First-principles data

Within PBE0-D3(BJ)//ωB97X-D3(BJ), the gas-phase dissociative electron attachment e⁻ + CHF2O → HCOF + F⁻ (parent molecule: difluoromethoxy radical) (remark: not checked against measurements) is found to have a thermochemical threshold Eth(0 K) of -1.97 eV. Within ωB97M-V//ωB97X-D3(BJ), the dissociation of rearranged MoHF4⁺ into MoF4 and H⁺ in the gas phase (remark: not checked against measurements; spin-contaminated; lacks the spin-orbit correction) is found to have an energy of dissociation at 0 K of 5.95 eV. Within scalar-relativistic r²SCAN, the Mo + Ru system (two neutral atoms in free space) (lowest-energy electronic state found) is found to have a highest occupied one-electron energy level at an internuclear separation of 1.3 Å of -3.30 eV, a highest occupied one-electron energy level at an internuclear separation of 1.4 Å of -3.05 eV, a highest occupied one-electron energy level at an internuclear separation of 1.5 Å of -3.02 eV, a highest occupied one-electron energy level at an internuclear separation of 1.6 Å of -3.26 eV, a highest occupied one-electron energy level at an internuclear separation of 1.8 Å of -3.61 eV and a highest occupied one-electron energy level at an internuclear separation of 2 Å of -3.73 eV. Pd cluster with 5 atoms on Mo(110) (unreacted with the surface) was studied in PBEsol (remark: the same calculation in r2SCAN+rVV10 missed its lab check), where its energy of the heaped or upright form less the flat-lying form equals 1.65 eV. Within r²SCAN+rVV10, a 5-atom W cluster on θ-TaN(0001) terminated by one monolayer of NH in the next N positions (unreacted with the surface) (remark: this method missed its lab check; a larger cell may hold a lower, longer shape; rests on an intact structure that is metastable against reacting with the surface; the slab's magnetism may be an artefact; an idealized termination) is found to have an energy of the heaped or upright form less the flat-lying form of -4.97 eV. the gas-phase dissociation Ge(allyl)Me3⁺ → GeMe3 + allyl⁺ was studied in ωB97M-V//ωB97X-D3(BJ) (remark: not checked against measurements), where its energy of dissociation at 0 K equals 2.85 eV. The reaction Si-O + H2O → Si-OH + H-O of one molecule with one Si-O bond in amorphous SiO2 (densified) (lowest located in a site search for this bond type) was studied in r²SCAN on r²SCAN+rVV10 geometries (remark: the same calculation in r2SCAN+rVV10 missed its lab check on reaction energies; the glass is a bond-switching model), where its ΔrE relative to the infinitely separated molecule and glass, negative if exoergic equals -0.69 eV. Within HSE06, V_O near the a-Al2O3/a-InGaZnO4 interface (within non-crystalline InGaZnO4, 6.6 Å from interface no. 2) (remark: one site in one model; the glass itself may hold the carrier; includes a wider rearrangement of the stack; a lower structure may be missing; this method missed its lab check) is found to have an ε(+2/0) − E_VBM, a-InGaZnO4 of 2.50 eV.